rhombohedral IGZO (#160), Pt(Zn) defect by r2SCAN (remark: the spin is unsure) => no. of unpaired electrons for defect charge +3 1, no. of unpaired electrons for defect charge +2 2, no. of unpaired electrons for defect charge +1 1, no. of unpaired electrons for defect charge 0 0.0, on-site magnetic moment of Pt in the +3 charge state, integrated over the PAW sphere 0.43 μ_B, on-site magnetic moment of Pt in the +2 charge state, integrated over the PAW sphere 0.99 μ_B
MeNH2 adsorbed on fluorinated monoclinic HfO2(-111), with 18.3 F per nm², molecularly adsorbed at 0.76 per nm² by HSE06-D3//r²SCAN+rVV10 (remark: not checked against measurements; the surface is metastable, as it has a lower form; a bond of the surface opens) => adsorption energy E_ads (negative = exothermic) -1.63 eV
Hf adatom on the Al/Hf-terminated (001) surface of CrB-type HfAl, ideal, unreconstructed surface by RPBE (remark: not checked against measurements; its lowest form is Hf on Al's site plus Al adatom; uses lower magnetic states in which it wasn't relaxed; this ideal face wouldn't be stable in equilibrium) => effective formation energy E_f,eff at T = 300 °C, referenced to the stoichiometric bulk 0.04 eV
AlCpI adsorbed on Al/Ir-terminated IrAl(110) by r²SCAN+rVV10//rev-vdW-DF2 (remark: the same calculation in rev-vdW-DF2 missed its lab check) => ΔEf [Al(s), CH4(g), HI(g), H2(g) reference] 1.81 eV
a-SiO2 (4.1 OH/nm²), RuO4 adsorbed on a full inhibitor layer of CF3COOH (bound by CF3COOH + OH* → C2O2F3* + H2O; 3.4 per nm²), less one molecule per cell,, simulation cell cross-section 1.45 nm² by rev-vdW-DF2//r²SCAN+rVV10 (remark: not checked against measurements; one patch of a glass that a learned potential made; the slab has a lower form) => molecular adsorption energy (negative if bound) -0.38 eV
hexagonal tungsten monocarbide (#187), substrate-free layer, 0.43 nm thick, parallel to the (0001) plane, 3 atomic planes, both outermost planes W, [1-100] transport at 300 K by PBEsol on rescaled r²SCAN geometries (remark: not checked against measurements; very sensitive to the Fermi level) => ballistic electrical conductance per unit transverse length 3.54 G₀/nm, Sharvin conductance per unit cross section GSh/A 0.646 ×10¹⁵ S/m², ballistic conductance per unit area normalised by its bulk value 2.13, conductivity ratio σ/σ_bulk assuming equal, constant relaxation times 2.35
triclinic tetratitanium heptaoxide (#2) by r²SCAN+rVV10//rev-vdW-DF2 (remark: open d shells are described poorly without a U; only collinear orders in a small cell were searched) => M_tot per f.u. 1.97 μ_B, highest magnetic moment on any atom 0.49 μ_B
COH* → OH* + C* on Si-terminated TiSi2(111) in the C54 structure by rev-vdW-DF2 (remark: not checked against measurements; the surface itself rearranges) => ΔEr (each adsorbed species calculated separately) -1.57 eV
Pt2 cluster on Al(111), adsorbed without reacting with the surface by PBEsol (remark: the same calculation in r2SCAN+rVV10 missed its lab check) => energy of the heaped or upright form less the flat-lying form 3.90 eV
gas-phase dissociation Zr(OMe)3(SMe) → Zr(OMe)2(SMe) + OCH3 by PBE0-D3(BJ)//ωB97X-D3(BJ) (remark: not checked against measurements) => bond dissociation energy at 0 K 4.71 eV
bare Re(0001) surface, etch step HF(g) → F (on 3 Re) + H (on 3 Re) (HF breaking its H-F bond), 1.05 nm^2 surface supercell by r²SCAN+rVV10 => q_Bader(F, reacting atom) at the TS -0.68 e, q_Bader(H, reacting atom) at the TS 0.18 e
MgRh6As4 (P-6m2), r2SCAN structure by PBEsol => ballistic conductance per unit area across the (0001) plane 0.356 ×10¹⁵ S/m², ballistic conductance per unit area across the (10-10) plane 0.356 ×10¹⁵ S/m², ballistic conductance per unit area across the (11-20) plane 0.361 ×10¹⁵ S/m², ballistic conductance per unit area across the (10-11) plane 0.366 ×10¹⁵ S/m²
F_O in amorphous In-Ga-Zn-O (In:Ga:Zn = 1:3:6), on the O site with neighbors Ga (1.87 Å), Ga (1.92 Å), Zn (2.02 Å) and In (2.42 Å) in the pristine host by HSE06 (relaxed in HSE06) (remark: a learned potential made the glass; not checked against measurements; one site in one model; may include the glass's own relaxation; the ion has left its site, so it's more like an interstitial near a neutral vacancy) => trap depth Ec − Et (+/-) -0.40 eV
individual Ir atom on the (100) surface of Rh by PBEsol (remark: the same calculation in r2SCAN+rVV10 missed its lab check on metal adatoms; functionals disagree on its spin) => adatom binding energy relative to the free atom (negative = bound) -6.849 eV
HfSiO4 (I41/amd), N on O's site next to a vacancy of O, charge +2, spin 1/2, about Cs symmetry, nucleus: Hf with 6 O at 2.00 to 2.21 Å and 1 N at 2.26 Å, 2.26 Å from the atom with the most spin by PBEsol on HSE06 geometries => net spin within the atom's Voronoi cell -0.012 electrons
C2H2(a) → 2 CH(a) over Mo(321) by rev-vdW-DF2 => transition-state C–C bond length for the bond being broken 2.02 Å, imaginary frequency of the transition state (magnitude, rigid slab) 408 1/cm, net Bader charge on the adsorbate in the activated complex -1.56 e, zero-point energy contribution to the forward activation barrier -0.10 eV